Calculations on In3GaP4 (Pm) with PBE yield an effective mass of electrons of 0.06 m_0.

Calculations on Mo₂W₂Se₅Te₃ (#156) with GLLB-SC yield an effective mass of electrons of 0.66 m_0.

With rSCAN, we obtain for Al₂GaYN₄ (#156) (in the InGaAl₂N₄ lattice) an effective mass of electrons of 0.30 m_0.

Calculations on alpha-molybdenum(VI) oxide (shear strain of +1.8% between the [010] and [100] directions) with rev-vdW-DF2 yield an effective mass of electrons of 0.94 m_0.

With AM05, we obtain for Mg₂SiGeO₆ (#8) an effective mass of electrons of 0.40 m_0.

Calculations on SnGe₃O₈ (#65) with PBEsol+D3 yield an effective mass of electrons of 0.18 m_0.

With PBEsol, we obtain for ZnCd₃Se₄ (#4) an effective mass of electrons of 0.06 m_0.

Calculations on Al₄SnCdO₈ (#12) with PBE yield an effective mass of electrons of 0.79 m_0.

Calculations on HfSr₂GeO₆ (#225) (in the Sr₂HfSnO₆ lattice) with revPBE yield an effective mass of electrons of 0.33 m_0.

With r2SCAN+rVV10, we obtain for a two-dimensional crystal of Zr₂S₃Se an effective mass of electrons of 0.51 m_0.

Calculations on Cd2TiSnO6 (R3) (+2% biaxial strain in the (0001) plane, other dimensions held) with PBEsol yield an effective mass of electrons of 0.31 m_0.

With PBE, we obtain for beta-quartz silicon dioxide an effective mass of electrons of 0.52 m_0. Experiment gives SiO2 (amorphous) an electron mass of 0.5 m_e (film, tunnelling effective mass, thermally grown thin oxide, Fowler-Nordheim tunnelling).

With PBEsol, we obtain for SnZnMgO₄ (#74) (at 3 GPa) an effective mass of electrons of 0.28 m_0.

With r2SCAN+rVV10, we obtain for PbSiC2 (P-4m2) an effective mass of electrons of 0.28 m_0.

Calculations on Cu₃TeS₃Cl (#160) (ε_biax = +3% in the (0001) plane, all other strains zero) with r²SCAN yield an effective mass of electrons of 0.36 m_0.

Calculations on Ga₅InN₆ (#146) with PBE yield an effective mass of electrons of 0.12 m_0.

With PBEsol, we obtain for Hf₂MgO₅ (#63) (at 2.5 GPa) (remark: doubtful) an effective mass of electrons of 0.49 m_0.

Calculations on Zn₂PbMgTe₄ (#115) with PBE+D3(BJ) yield an effective mass of electrons of 0.24 m_0.

With r²SCAN, we obtain for GeSi₂N₄ (#11) ((001) biaxial strain, ε = +2%) an effective mass of electrons of 0.40 m_0.

Calculations on Al₄PAs₂Sb (#156) with revPBE+SOC yield an effective mass of electrons of 0.19 m_0.

With revPBE, we obtain for Ti₂SrPbO₆ (#123) (at 10 GPa) (remark: doubtful) an effective mass of electrons of 0.61 m_0.

Calculations on HfTiBr5Cl3 (P1) (-1.5% biaxial strain in the (001) plane) with PBE+D3(BJ) (remark: doubtful) yield an effective mass of electrons of 3.81 m_0.

With PBEsol, we obtain for CuAgO (#63) ((100) biaxial strain, ε = +1.5%) an effective mass of electrons of 5.05 m_0.

Calculations on ZnCdMg₂O₄ (#123) with r²SCAN yield an effective mass of electrons of 0.24 m_0.

With r²SCAN, we obtain for strontia (#129) an effective mass of electrons of 0.40 m_0. When SrO (Fm-3m) is measured, the electron mass is 0.77 m_e (polaron, Hall mobility).

With r2SCAN+rVV10, we obtain for PbZnSe2 (P63mc) an effective mass of electrons of 0.27 m_0.

Calculations on Cd₂Mg₂Se₃Te (#156) with r²SCAN yield an effective mass of electrons of 0.16 m_0.

Calculations on Cd₄SrS₅ (#166) (at 3 GPa) with PBEsol yield an effective mass of electrons of 0.26 m_0.

Calculations on YTaO4 (P-4m2) with LDA (remark: doubtful) yield an effective mass of electrons of 0.63 m_0.

Calculations on GeSiO₄ (#69) with r²SCAN yield an effective mass of electrons of 0.54 m_0.

Calculations on AlGaN₂ (#156) with PBE yield an effective mass of electrons of 0.23 m_0.

With GLLB-SC, we obtain for spinel CdY₂S₄ (#227) an effective mass of electrons of 0.27 m_0.